| Crystal | System | Functional | Remark | Result |
|---|---|---|---|---|
| a-InGaZnO₄ (cooling rate 3 K/ps) | In atom (with a share of the trapped electrons; neighbours O at 2.27, 2.30, 2.35, 2.44 and 2.51 Å; H at 2.03 Å; nearest metal Ga at 2.73 Å; 1.74 Å from the defect) at an O vacancy holding one H (charge -1; as H on metal; the missing O was bonded to 2 In and 1 Ga; nearest metals Ga at 1.7 Å, In at 1.8 Å, In at 2.2 Å, Ga at 3.3 Å and Zn at 3.5 Å) | DFT (r2SCAN) | such values missed their lab check, which had only other elements; a learned potential made the glass; it may ionize in a larger cell; metals trap two of the electrons, and in HSE06 such forms are almost never as stable as charge +1 | indium-115 quadrupolar coupling C_Q -238 MHz; electric field gradient asymmetry parameter 0.89 |
| In₂O₃ in the amorphous state | In atom (bonded to 6 O; 2.87 Å from the defect) at interstitial H (charge +1; as a hydroxyl; nearest metals In at 2.9 Å, In at 2.9 Å, In at 2.9 Å, In at 3.1 Å and In at 3.1 Å) | HSE06 on r²SCAN geometries | such values missed their lab check, which had only other elements; a learned potential made the glass | indium-115 quadrupolar coupling C_Q 242 MHz |
| amorphous In-Ga oxide (In:Ga = 3:1) | In atom (bonded to 5 O; 3.42 Å from the defect) at an O vacancy holding one H (charge +1; as H on metal; the missing O was bonded to 4 In; nearest metals In at 2.0 Å, In at 2.4 Å, In at 2.5 Å, In at 2.6 Å and In at 3.2 Å) | HSE06 on r²SCAN geometries | such values missed their lab check, which had only other elements; a learned potential made the glass | indium-115 quadrupolar coupling C_Q 293 MHz |
| amorphous In-Ga-Zn oxide (In:Ga:Zn = 1:2:1) | In atom (bonded to 5 O at 2.06 to 2.23 Å), defect-free, quenched sample 1 | HSE06 on r²SCAN geometries | such values missed their lab check, which had only other elements; a learned potential made the glass | indium-115 quadrupolar coupling C_Q -220 MHz |